According to LDA, a sheet of GeSb2S2Te2 (remark: doubtful) has an ionization potential of 6.44 eV.
According to GGA-PBEsol, a sheet of Sn1 Te1 (remark: doubtful: the k-points may have missed a band edge, or a crossing of bands) has an ionization potential of 4.06 eV.
At the GGA-PBEsol level, a sheet of ordered W0.5Mo0.5S2 (under an in-plane biaxial strain of +1%) shows an ionization potential of 5.82 eV.
According to HSE06@PBE, a sheet of In1 Sb3 Se6 (remark: doubtful) has an ionization potential of 5.43 eV.
According to r²SCAN+D4, a sheet of Sb2 Se3 has an ionization potential of 5.58 eV.
At the GGA-PBE level, a sheet of Ga1 S1 Se1 Tl1 (remark: doubtful) shows an ionization potential of 5.71 eV.
According to GGA-PBE, a sheet of Al1 Br6 Cr1 has an ionization potential of 6.53 eV.
At the revPBE+D3(BJ) level, a sheet of Bi4 S1 Se2 Te3 (remark: doubtful) shows an ionization potential of 5.47 eV.
At the r²SCAN level, a sheet of Mo1 O6 Te1 Zn1 (in the unit cell of CdTeMoO6) shows an ionization potential of 8.22 eV.
At the r²SCAN level, a sheet of As2S3 (on the lattice of As2Se3) shows an ionization potential of 5.91 eV.
At the PBEsol0 level, a sheet of Ga4SeS5 shows an ionization potential of 6.86 eV.
According to r²SCAN, a sheet of Hf1 Se2 (under an in-plane biaxial strain of +1.6%) has an ionization potential of 6.09 eV.
According to LAK, a sheet of Ge1 S1 Se1 (under an in-plane biaxial strain of +2%) (remark: doubtful) has an ionization potential of 6.68 eV.
At the r²SCAN level, a sheet of Sb2SeTe2 (+1.6% biaxial strain in its plane) (remark: doubtful) shows an ionization potential of 5.16 eV.
At the r²SCAN level, a sheet of Hf2 Se6 Ti1 (uniaxial Δa/a0 = +2%, with a the shortest lattice vector) shows an ionization potential of 5.75 eV.
According to TPSS, a sheet of Cl6 Co1 Ir1 (under an in-plane biaxial strain of +2.25%) has an ionization potential of 6.51 eV.
According to HSE03, a sheet of ordered HfS0.5Se1.5 has an ionization potential of 6.00 eV.
At the rSCAN level, a sheet of CdZnF4 shows an ionization potential of 9.12 eV.
According to HSE06, a sheet of Se2 V1 (under an in-plane biaxial strain of -1%) has an ionization potential of 6.17 eV.
At the LDA level, a sheet of Ge3 O9 Sb2 (uniaxially strained in-plane by +1%, normal to a shortest lattice vector) shows an ionization potential of 6.64 eV.
At the GGA-PBEsol level, a sheet of In3GaTe4 (remark: doubtful) shows an ionization potential of 5.47 eV.
At the GGA-PBEsol level, a sheet of BiSbS3 (+1.6% biaxial strain in its plane) shows an ionization potential of 6.30 eV.
At the HSE06@PBE level, a sheet of ordered Hf0.8Zr0.2S2 shows an ionization potential of 6.80 eV.
According to GGA-PBEsol, a sheet of W2MoS5Se (-1% uniaxial strain along a shortest lattice vector) (remark: doubtful) has an ionization potential of 5.80 eV.
At the HSEsol level, a sheet of ZrS2 shows an ionization potential of 6.96 eV.
At the HSE06@PBE level, a sheet of Bi1 I1 Te1 (under an in-plane biaxial strain of +1.5%) (remark: doubtful) shows an ionization potential of 6.09 eV.
According to PBE+D4, a sheet of Ga1 Te1 (under an in-plane biaxial strain of +6%) has an ionization potential of 5.22 eV.
At the r²SCAN level, a sheet of ordered MoS1.5Te0.5 (under an in-plane biaxial strain of -3%) shows an ionization potential of 5.23 eV.
At the r²SCAN+rVV10 level, a sheet of Cr2IBr5 (+2% biaxial strain in its plane) (remark: doubtful) shows an ionization potential of 6.79 eV.
At the r²SCAN+rVV10 level, a sheet of Ge1 Sb2 Se4 (remark: doubtful) shows an ionization potential of 5.83 eV.
According to GGA-PBEsol, a sheet of MoSeTe (+1% biaxial strain in its plane) (remark: doubtful) has an ionization potential of 5.58 eV.
At the HSE06 level, a sheet of O2 Pb1 Sn1 (uniaxially strained in-plane by +2%, normal to a shortest lattice vector) shows an ionization potential of 5.18 eV.